{"formula": "orthorhombic Ir3Mo2V", "sg": "Pmmm, No. 47", "xc": "r²SCAN", "C44 [GPa]": 190, "C55 [GPa]": 85.0, "C66 [GPa]": 209}
{"formula": "cubic FeMnNbGe", "sg": "F-43m, No. 216", "xc": "r²SCAN", "C11 [GPa]": 209, "C12 [GPa]": 114, "C44 [GPa]": 98.7}
{"formula": "tetragonal Bi3CuHf2", "sg": "P-4m2, No. 115", "xc": "r²SCAN", "C11 [GPa]": 131, "C12 [GPa]": 72.3, "C13 [GPa]": 59.6, "C33 [GPa]": 149, "C44 [GPa]": 36.2, "C66 [GPa]": 76.5}
{"formula": "trigonal Hf4CNS2", "sg": "P-3m1, No. 164", "xc": "r²SCAN", "C11 [GPa]": 304, "C12 [GPa]": 114, "C13 [GPa]": 125, "C33 [GPa]": 337, "C44 [GPa]": 140, "C14 [GPa]": -0.2}
{"formula": "NiV3(PO4)6", "sg": "P1", "xc": "r2SCAN+U", "C44 [GPa]": 43.9, "C55 [GPa]": 29.8, "C66 [GPa]": 48.7, "C14 [GPa]": 5.7, "C15 [GPa]": 3.9, "C16 [GPa]": 6.6}
{"formula": "tetragonal ordered Ba0.8Sr0.2Mg", "sg": "P4/mmm, No. 123", "xc": "r²SCAN", "C11 [GPa]": 24.1, "C12 [GPa]": 13.8, "C13 [GPa]": 13.8, "C33 [GPa]": 24.8, "C44 [GPa]": 18.0, "C66 [GPa]": 18.5}
{"formula": "monoclinic Cu2Sr3Ge4", "sg": "C2/m, No. 12", "xc": "r²SCAN", "C11 [GPa]": 95.8, "C12 [GPa]": 32.0, "C13 [GPa]": 36.8, "C22 [GPa]": 122, "C23 [GPa]": 36.5, "C33 [GPa]": 106}
{"formula": "hexagonal In3Ba", "sg": "P6_3/mmc, No. 194", "xc": "r²SCAN", "C11 [GPa]": 36.2, "C12 [GPa]": 25.2, "C13 [GPa]": 23.2, "C33 [GPa]": 60.3, "C44 [GPa]": 15.4}
{"formula": "orthorhombic Al2La3Si2", "sg": "Immm, No. 71", "xc": "r²SCAN", "C44 [GPa]": 40.2, "C55 [GPa]": 42.6, "C66 [GPa]": 64.7}
{"formula": "CaRh6Sn6", "sg": "Immm", "xc": "r²SCAN", "C44 [GPa]": 67.2, "C55 [GPa]": 81.3, "C66 [GPa]": 63.2}
{"formula": "Mg2Rh3O8", "sg": "C2/m", "xc": "r²SCAN", "C46 [GPa]": -1.3}
{"formula": "BaBe(PO4)F", "sg": "Cc", "xc": "r²SCAN", "C46 [GPa]": -3.1}
{"formula": "triclinic Tb10B2Br15", "sg": "P-1, No. 2", "xc": "r2SCAN+rVV10", "C44 [GPa]": 30.8, "C55 [GPa]": 16.2, "C66 [GPa]": 17.8, "C14 [GPa]": 2.8, "C15 [GPa]": -2.2, "C16 [GPa]": -4.0}
{"formula": "triclinic VAg2BaSeS3", "sg": "P1, No. 1", "xc": "r²SCAN", "C11 [GPa]": 60.2, "C12 [GPa]": 32.7, "C13 [GPa]": 30.9, "C22 [GPa]": 52.7, "C23 [GPa]": 22.4, "C33 [GPa]": 63.7}
{"formula": "monoclinic Ge3AsP2", "sg": "C2/m, No. 12", "xc": "r2SCAN+rVV10", "C44 [GPa]": 27.1, "C55 [GPa]": 20.7, "C66 [GPa]": 36.1, "C15 [GPa]": 17.1, "C25 [GPa]": 9.6, "C35 [GPa]": 21.9}
{"formula": "La2NiAu2", "sg": "C2/m", "xc": "r²SCAN", "C46 [GPa]": -3.7}